Compound; System; Method; Remark; Segregation energy from the film's middle (negative if favorable) [eV per La]
self-standing CeO2(111) film of 6 cationic layers derived from the bulk Fm-3m fluorite structure; 2 La_Ce and 1 V_O in a bare 1×2 cell of 102 Å², dopants in the first subsurface cation layer; r2SCAN on r2SCAN+rVV10 geometries; the same calculation in r2SCAN+rVV10 missed its lab check; -0.179